Simulation summary

The P_In–Mg_In pair in zinc-blende InP (charge -1, C1 symmetry, local vibrational mode: the 14th highest of 14 found about its light atoms, in a phonon gap) was studied in r²SCAN (remark: further local modes may be missing), where its fraction of the mode's kinetic energy localized on the defect's Mg atom equals 0.27, its mode KE fraction on one P at 2.51 Å from defect Mg (higher of 2 values) equals 0.14, its fraction of the mode's kinetic energy localized on the defect's P atom equals 0.08, its fractional contribution of a nearby indium atom to the kinetic energy of the mode (greater of 2 such contributions) equals 0.08, its fraction of the mode's kinetic energy on a nearby In atom (smaller contribution of 2 such atoms) equals 0.08 and its lesser of the fractional contributions to the mode kinetic energy from the 2 P neighbours 2.51 Å away from the Mg of the defect equals 0.07.

Within HSE06 + transition-state theory with r²SCAN prefactors, O_i in a-In-Zn-O (In:Zn = 2:1) (mean across sites) (remark: a learned potential made the glass; not checked against measurements; it may sooner change its charge at most sites; a lower hop is often missed) is found to have a log₁₀(k/s⁻¹) for lowest-barrier transfer of the O–O bond to a new O pair, q = 0, 100 °C of -5.7, a log₁₀(k/s⁻¹) for lowest-barrier transfer of the O–O bond to a new O pair, q = 0, 250 °C of -0.2 and a log₁₀(k/s⁻¹) for lowest-barrier transfer of the O–O bond to a new O pair, q = 0, 400 °C of 2.9.